Calculated properties

[transition-state theory on optB88-vdW//r2SCAN+rVV10 (no better than guessing on published processes)] bare W(110) vs. β-Si3N4(0001), σ(OH) = 6.0 nm⁻², σ(NH) = 6.0 nm⁻², initial uptake of tetrakis(dimethylamido)hafnium after the inhibitor acetic acid (100 Pa; a layer with a one-molecule gap in each cell wherever it stays), under 10 Pa of precursor (remark: r2SCAN+rVV10 missed its lab check on sticking probabilities; first steps on ideal surfaces, not a film's selectivity; the slab has a lower form; this approach missed its lab check on selectivity; uptake on W(110) is rough): orders of magnitude in uptake-rate ratio, W(110) over hydroxylated Si3N4, at 150 °C = -28.1, orders of magnitude in uptake-rate ratio, W(110) over hydroxylated Si3N4, at 250 °C = -24.8, orders of magnitude in uptake-rate ratio, W(110) over hydroxylated Si3N4, at 350 °C = -22.5
[ωB97M-V/SMD//B3LYP-D4] aqueous Si-N scission with F⁻ as the etching species (Si(CH2SiH3)(OH)2-NHSiH3 cluster for SiCN), extra explicit waters: 3, etchant: 1 M, mechanism: associative (remark: this method missed its lab check; ωB97M-V's Si-N barriers are far below those from measured etch rates): in vacuo electronic energy contribution to the free energy of activation at 25 °C = -67.3 kJ mol⁻¹, ΔΔG‡_solv (continuum model, 25 °C) = 67.9 kJ mol⁻¹, contribution of the zero-point energy change to the free energy of activation at 25 °C = 11.6 kJ mol⁻¹, thermal enthalpy correction to ΔG‡ (excluding ZPE) at 25 °C = -9.1 kJ mol⁻¹, entropy term (-TΔS) of the free energy barrier at 25 °C = 77.4 kJ mol⁻¹
[PW6B95-D3(BJ)//ωB97X-D3(BJ)] the gas-phase protolysis BBr3 + HCl → BBr2Cl + HBr: ΔrH(298 K) = -11.1 kJ mol⁻¹
[r2SCAN ΔSCF] (010)-oriented monoclinic HfO2 between two (001)-oriented TiN electrodes, O atom (bonded to 3 Hf at 2.04 to 2.16 Å; 3.1 Å from the defect's centre; 4.4 Å into the monoclinic HfO2(010) from the electrode's outer plane) at N on O's site (2.1 Å into the monoclinic HfO2(010) from the electrode's outer plane) in a stack (remark: atoms' shifts narrowly missed their lab check; one small model of the interface; the stack has a lower, rebuilt form; includes a wider rearrangement of the stack; atoms move off their sites; the oxide's binding energies are probably too high): BE(O 1s) from the Fermi level after calibration against a single measured line = 532.10 eV
[r2SCAN+rVV10] La/Ta co-substituted Hf0.5Zr0.5O2 (monoclinic, P21/c) with cation fractions of 12.5% and 12.5%, respectively, zero external stress, random alloy modelled by one Hf12Zr12La4Ta4O64 SQS: monoclinic angle β = 98.4 °, unit-cell volume per cation site = 35.52 Å3
[transition-state theory on r2SCAN+rVV10] amorphous-like RuO2 layer on Ru(0001) with 3.8 surface OH per nm² (modelling Ru's native oxide), reaction Ru(tmm)(CO)3 → C7H5O3Ru* + H* (by C-H scission; Ru(tmm)(CO)3 = tricarbonyl(trimethylenemethane)ruthenium), 1.57 nm² supercell, gas pressure 10 Pa (remark: this method missed its lab check on sticking probabilities; a by-product's leaving isn't counted; includes a change of the surface's moments; one patch of a glass that a learned potential made; the adsorbed molecule has a nearly broken bond; the product can fall back, so it assumes a further step that takes 1 s; with estimated vibrations): log10 of the net rate per site in s⁻¹ at 150 °C, ignoring competing reactions = -12.2, log10 of the net rate per site in s⁻¹ at 250 °C, ignoring competing reactions = -12.6, log10 of the net rate per site in s⁻¹ at 350 °C, ignoring competing reactions = -12.8, log10 of the net rate per site in s⁻¹ at 450 °C, ignoring competing reactions = -13.0
[ωB97M-V//r2SCAN+rVV10] a-HfO2 (6.7 OH/nm²), tetrakis(ethylmethylamido)hafnium adsorbed on a full inhibitor layer of aniline (bound by aniline + OH* → C6H6N* + H2O; 4.2 per nm²), slab cell with a surface area of 1.19 nm² (remark: not checked against measurements; crowded by its periodic images; one patch of a glass that a learned potential made): non-dissociative adsorption energy (negative if bound) = -0.96 eV
[r2SCAN-D4//ωB97X-D3(BJ)] gas-phase dissociative electron attachment e⁻ + WF6(SMe2) → WF5(SMe2)⁻ + F (remark: not checked against measurements): thermochemical reaction threshold ΔE(0 K) = 2.65 eV
[DD-PBE0] H at an interstitial site in amorphous InGaZnO4 formed by cooling at 270 K/ps, model 7 (168 atoms/cell), Fermi level at EC, reservoir ½H2 (remark: a learned potential made the glass; not checked against measurements): E_f at the most stable site (q = +1) = -0.70 eV, energy of formation at the most favourable site (charge -1, only the hydride included at -1) = 0.25 eV
[PBE0-D3(BJ)//ωB97X-D3(BJ)] the gas-phase ion-pair formation e⁻ + BH2I → BHI⁺ + H⁻ + e⁻ (remark: not checked against measurements): thermochemical reaction threshold ΔE(0 K) = 11.08 eV
[r²SCAN] HfO2:(Gd,Nb) in the polar Pca2₁ phase, on 12.5% and 12.5% of cation sites respectively, σ = 0, Hf24Gd4Nb4O64 SQS (one configuration), homogeneous P reversal through P4_2/nmc (remark: the same calculation in r2SCAN+rVV10 missed its lab check; real films switch at far lower fields): ideal coercive field from the steepest point of the switching energy profile, forward = 8.0 MV/cm, intrinsic coercive field from max. dE/dP along the path, backward switching = 11.1 MV/cm
[HSE06] polar orthorhombic (Pca21) ZrO2 with Cr on 18.8% of the cation sites and compensating vacancies on 4.69% of the O sites, stress-free, one quasi-random Zr26Cr6O61 cell (remark: the polar phase is strongly distorted; linear only in small fields): direction-averaged clamped-strain static permittivity = 25.8, static dielectric constant for E ∥ a (long axis), clamped cell = 21.5, static relative permittivity εr along the b axis at constant strain = 25.3, clamped static relative permittivity along the polar axis c = 30.7